DFT results

[DFT (r2SCAN)] U2TaWN6 [P-1]: largest atomic moment = 1.42 μB, magnetisation = 0.00 T, size of the spin polarisation at Fermi level = 0.0 %, lead of parallel spins over the best other order = -8.4 meV per magnetic atom
[DFT-PBE] Fe1 O6 Te1 V1 [Pm]: calculated band gap = 1.69 eV
[DFT-PBE] Ni2 Sc1 [Fd-3m]: shear modulus = 62.4 GPa, Young's modulus = 163 GPa
[G₀W₀@r2SCAN] Li7O2N [P63/mmc], start: r²SCAN: least direct gap by G0W0 from r2SCAN = 4.95 eV, excess of the least direct gap over the band gap by G0W0 from r2SCAN = 0.21 eV
[DFT (r2SCAN)] FeB-type YPt [Pnma]: magnetic moment = 0.00 μB/atom
[hybrid DFT (HSE06)] Ag1 K3 O1 [Pm-3m]: volume = 30.5 Å³/atom
[DFT (r2SCAN)] Cs1 Fe1 Nb1 Se4 [I-4]: formation energy = -0.95 eV/atom
[DFT (r2SCAN)] Li1 O3 Os1 [Pnna]: calculated band gap = 0.79 eV
[DFT-PBE] Ca1 Pb1 Pd1 [Pnma]: formation energy = -0.62 eV/atom
[DFT-PBE] B3 Np1 [R-3m]: density = 9.66 g/cm³, energy above competing phases = 319 meV/atom, cohesive energy = 6.09 eV/atom, states at Fermi level = 0.98 per eV per atom
[DFT (r2SCAN)] Ru5 S2 Se10 Zn2 [Pmn21]: magnetic moment = 0.00 μB/atom
[r2SCAN linear response] Ni3Fe3Se5S3 [Cm], transition: Curie: mean-field Curie temperature by linear response = 1267 K, Curie-Weiss temperature by linear response = -282 K, magnon bandwidth by linear response = 270 meV, spin-wave stiffness by linear response = 2704 meV Å²